DFT results

Calculations on the gas-phase dissociative ionization e⁻ + CH2FBr → CH2Br + F⁺ + 2 e⁻ with B2GP-PLYP-D3(BJ)//ωB97X-D3(BJ) (remark: this method's mean absolute error is over its lab check's limit) yield a thermochemical threshold energy at 0 K of 21.96 eV.